| formula | case | method | remark | mean phonon-defect scattering rate τ⁻¹ at a frequency of 2 THz [ns⁻¹] | mean phonon-defect scattering rate τ⁻¹ at a frequency of 3 THz [ns⁻¹] | mean phonon-defect scattering rate τ⁻¹ at a frequency of 4 THz [ns⁻¹] | mean phonon-defect scattering rate τ⁻¹ at a frequency of 6 THz [ns⁻¹] | mean phonon-defect scattering rate τ⁻¹ at a frequency of 8 THz [ns⁻¹] | mean phonon-defect scattering rate τ⁻¹ at a frequency of 12 THz [ns⁻¹] |
|---|---|---|---|---|---|---|---|---|---|
| 4H-carborundum | Al interstitial defect (Al_{i}), 4H polytype, +3 charge state, defect concentration 1×10²⁰ cm⁻³, free-carrier scattering neglected | r²SCAN + T-matrix and Boltzmann transport | this method missed its lab check on dopants that give free carriers; the defect's scattering is probably a little low | 0.12 | 0.63 | 2.2 | 18 | 130 | 200 |